{"compound": "GaPO4", "space_group": "I-4", "method": "DD-r²SCANH with spin-orbit coupling", "smallest vertical gap relative to the band gap E_g, both from DD-r2SCANH [eV]": 0.37}
{"compound": "SnGeO4", "space_group": "P21/c", "method": "DFT-r2SCAN", "formation enthalpy [eV per atom]": -1.81}